First-principles data

At the SevenNet-l3i5 (machine-learned potential) level, Ir4P3N5 (P1) shows a formation enthalpy of 0.11 eV/atom.